Simulation summary

Within r2SCAN+rVV10, potassium silver telluride (KAg<sub>3</sub>Te<sub>2</sub>) (C2/m) is found to have an electron effective mass of 0.18 mₑ. Within r²SCAN, lanthanum platinum copper antimonide (La<sub>2</sub>Pt<sub>3</sub>CuSb<sub>4</sub>) (P-4m2) is found to have a Re ε<sub>r</sub> at 633 nm wavelength of 5.6 and an absorptive part ε<sub>2</sub> of the complex permittivity for 633 nm light of 18. Within r²SCAN, NaLiPu2S4 (Cmcm) is found to have a magnetic moment per atom of 0.00 Bohr magnetons per atom. Within r2SCAN+rVV10, barium strontium calcium sulfide (Ba<sub>2</sub>Sr<sub>3</sub>CaS<sub>6</sub>) (C2/m) is found to have a pressure derivative of the band gap of -37.3 meV/GPa, a calculated band gap volume deformation potential of 1.94 eV, a calculated hydrostatic deformation potential of the lowest direct gap (dE/d ln V) of 2.10 eV and a bulk modulus of 52.0 GPa.